formula	space group	method	remark	Debye temperature from elastic constants [K]
CaPdO3	Cmcm	PBEsol	-	543.2
SrAl₂Te₄	P4/nbm	PBEsol	-	195.0
Ta₄C₃O	Pm3̄m	SevenNet-0 (machine-learned potential)	-	409.8
BaCaSr4In2O2	I4/mmm	MACE-MPA-0 (machine-learned potential)	-	246.7
Ca3SeC3	P-6m2	PBEsol	-	404.4
MgAl₂SeSTe₂	P1	PBEsol	-	233.9
MgZn₃STe₃	R3m	PBEsol	-	230.8
TaMo₃Au₂	Amm2	EAM (force field)	doubtful: it relaxed to a cell whose proportions differ from the given one's by over 8%	257.7